Ag2HgGeSe2S2 (space group C2) | DFT-HSE06 | computed band gap 1.08 eV
Ba2Pd6PtSb (space group C2/m) | DFT-r2SCAN | permittivity at 633 nm (ε1) -0.19 | permittivity at 633 nm (ε2) 20
TaMnRuPt (space group Pmmm) | DFT-r2SCAN | elastic constant (C44) 133 GPa | elastic constant (C55) 116 GPa | elastic constant (C66) 123 GPa
C14H8MnN8 (space group C2/c) | r2SCAN+rVV10 | electron density of states mass 7.5 m_e | effective density of conduction states at 300 K 5.2e+20 per cm³ | distance to the next conduction band of its spin 0.07 eV | hole density of states mass 20 m_e | effective density of valence states at 300 K 2.2e+21 per cm³ | distance to the next valence band of its spin 0.20 eV
VCrPt6 (space group P4/mmm) | DFT-r2SCAN | net magnetic moment 0.53 μB per atom
C6H16CoN10O8 (space group P-1) | r2SCAN+rVV10 | elastic constant (C11) 61.9 GPa | elastic constant (C12) 16.8 GPa | elastic constant (C13) 28.1 GPa | elastic constant (C22) 36.5 GPa | elastic constant (C23) 23.2 GPa | elastic constant (C33) 62.0 GPa
BaIn2PaBr8 (space group P2/m) | r2SCAN+rVV10 shifted to the HSE06 gap | refractive index at long wavelengths 1.91 | electronic permittivity 3.65 | refractive index at 589 nm 1.96 | birefringence at long wavelengths 0.106 | birefringence at 589 nm 0.123 | Abbe number 24
CeNb6Cl18 (space group R-3) | r2SCAN+U | mean Bader charge (Ce) 2.11 e | mean Bader charge (Nb) 1.46 e | mean Bader charge (Cl) -0.60 e